Ag3In2Sn (space group Cmcm); r2SCAN; average volume per atom: 21.9 Å3/atom
Ta2Ra3O8 (space group R-3m); r2SCAN; average volume per atom: 18.6 Å3/atom